Calculated properties

Crystal, Case, Theory, Remark, Activation barrier (from the adsorbed state) [eV], Transition-state energy (relative to the separated reactants) [eV]
"SiOCH, modeled as methylated amorphous SiO₂ with 2.8 Si-CH₃ and 1.4 OH per nm²", "reaction O-H* + AlCl3 → O-AlCl2* + HCl, 1.45 nm² supercell", ωB97M-V//r2SCAN+rVV10, r2SCAN+rVV10 missed its lab check on barriers; a lower path may exist; one patch of a glass that a learned potential made; the slab may have a lower form, 0.88, -0.58
"Si(100)-p(2×2) (bare surface, buckled dimers)", "reaction PH3 → PH2* + H*, 1.18 nm² supercell", r2SCAN+rVV10, this method missed its lab check on barriers; a lower path may exist, 0.42, -0.87